Calculated properties

With r2SCAN+SOC, we obtain for Zn substituting for Al in Pt2CuAl [P4/mmm] (1 in 8) (remark: doubtful: it includes the strain energy of another functional's geometry) a substitution energy E_sub of 1.13 eV.
With hybrid DFT (HSE06), we obtain for Sn_Sb in GaAl2P2Sb [Imm2] (1 out of 5) (remark: doubtful: it includes the strain energy of another functional's geometry) a substitution energy E_sub of 1.48 eV.